Computed values

HSE06 on r2SCAN geometries gives an O atom (bonded to 2 In and 2 Zn at 1.96 to 2.18 Å) in In-Ga-Zn oxide (amorphous, 2:1:3 metal atomic ratio) (melt-quench model no. 2, without defects) (remark: such values missed their lab check; a learned potential made the glass) a quadrupole coupling C_Q of ¹⁷O of -3.43 MHz.
HSE06 gives Ag on Si's site next to interstitial H in diamond cubic Si [Fd-3m] (charge +1, spin 1/2, about C1 symmetry, nucleus: Ag with 1 H at 1.77 Å and 4 Si at 2.40 to 2.77 Å, part of the defect, 2.52 Å from the atom with the most spin) (remark: transition-metal guests' couplings missed their lab check) an isotropic ¹⁰⁷Ag hyperfine coupling a of 10.9 MHz and an axial ¹⁰⁷Ag hyperfine coupling b (A∥ = a + 2b) of -17.3 MHz.
r2SCAN gives Cd solute atom at an Ta lattice site, coherent TB on (112), in cubic Ta [Im-3m] (after shear displacement parallel to the boundary plane, starting from the ideal structure) (remark: not checked against measurements) a segregation energy (on the site nearest the fault plane, negative if bound) of -0.006 eV.
r2SCAN predicts that an In atom (bonded to 5 O; 2.72 Å from the defect) at interstitial H (charge -1; as a hydroxyl; nearest metals Zn at 2.3 Å, In at 2.6 Å, In at 2.7 Å, In at 2.8 Å and Ga at 2.9 Å) in a-InGaZnO<sub>4</sub> (low density, 4.75 g/cc) (remark: not checked against measurements; a learned potential made the glass; metals trap two of the electrons, and in HSE06 such forms are almost never as stable as charge +1; includes a lasting rearrangement of the glass; without the cell's charged background, about 0.2 eV higher per unit of positive charge; with the core hole its sign may differ) has an initial-state In 1s binding-energy shift (relative to its element's mean in the defect-free film) of 0.63 eV and an initial-state In 1s binding-energy shift (relative to the same atom without the defect) of 0.18 eV.